First-principles data

Compound & Functional & Remark & Log10 of an upper bound on the rate constant in cm³ molecule⁻¹ s⁻¹ (100 °C, high-pressure limit) & Log10 of an upper bound on the rate constant in cm³ molecule⁻¹ s⁻¹ (200 °C, high-pressure limit) & Log10 of an upper bound on the rate constant in cm³ molecule⁻¹ s⁻¹ (300 °C, high-pressure limit) & Log10 of an upper bound on the rate constant in cm³ molecule⁻¹ s⁻¹ (400 °C, high-pressure limit) \\
\hline
gas-phase proton-transfer reaction HfH$_3$(CH$_3$O) + H$_2$ → HfH$_4$ + CH$_3$OH & collision-limit rate theory on r²SCAN-D4//ωB97X-D3(BJ) & the same calculation in ωB97M-V missed its lab check on rates; no saddle was found, and the real rate may be far lower & -39.8 & -33.1 & -28.7 & -25.7 \\
abstraction reaction of Al(CH$_3$CH(CH$_3$)O)(CH$_3$)$_2$ with Br in the gas phase, yielding Al(CH$_3$C(CH$_3$)O)(CH$_3$)$_2$ and HBr & collision-limit rate theory on r²SCAN-D4//ωB97X-D3(BJ) & no saddle was found, and the real rate may be far lower; the pair may be trapped as a complex & -9.5 & -9.4 & -9.4 & -9.4 \\
gas-phase proton-transfer reaction Mo(NH$_2$)$_3$Cl$_2$ + NH$_3$ → Mo(NH$_2$)$_4$Cl + HCl & collision-limit rate theory on CCSD(T)//ωB97X-D3(BJ) & the same calculation in ωB97M-V missed its lab check on rates; no saddle was found, and the real rate may be far lower; a second search found a slower path, over a saddle & -18.9 & -16.6 & -15.1 & -14.1 \\
gas-phase proton-transfer reaction ReCl$_5$ + HCOOH → Re(HCOO)Cl$_4$ + HCl & collision-limit rate theory on PBE0-D3(BJ)//ωB97X-D3(BJ) & the same calculation in ωB97M-V missed its lab check on rates; no saddle was found, and the real rate may be far lower; strong spin-orbit coupling is left out & -12.1 & -11.7 & -11.5 & -11.3 \\